At the GGA-PBEsol level, Ca2Au2Al(100) surface in C2/c (19.7-Å-thick slab) shows a work function of 2.8 eV.
At the r²SCAN level, Ba3SnN in P63/mmc shows a volume of 34 Å³ per atom.
At the PET-OMat-S (machine-learned potential) level, PbCd4Te5 in I4/m shows a volume of 30 Å³ per atom.
At the r²SCAN level, arsenic at the phosphorus position in a sheet of RhPCl2 (site fraction 1/9) (remark: doubtful) shows an ionization energy of 7.3 eV.
According to AM05, Ag2Ga2SeTe3 in C2 has a hole mass (harmonic mean over directions) of 0.096 m_e.
At the GGA-PBEsol level, BiAs3Se6(010) surface in P21/m (7.7-Å-thick slab) shows a surface energy of 0.3 J/m².
At the r²SCAN level, phosphorus at the oxygen position (site 3 of 4) in Ba2ZnO3 in C2/c (site fraction 1/12) shows a net spin moment of the cell of 1.001 μB and a largest spin moment on one atom of 0.343 μB.
According to GGA-PBEsol, W2SiGe3 in Amm2 has a density of states within about 0.4 eV of the Fermi level of 0.370 states/eV per atom.